Calculated properties

Within r2SCAN, B2 Fe1 Mn2 [P4/mbm] is found to have a largest local moment of 2.37 Bohr magnetons, a saturation magnetisation μ_0M_s of 1.71 T, an abs(P(EF)) of 43 % and a FM stabilisation energy against the most favourable competing order of 50 meV per magnetic atom.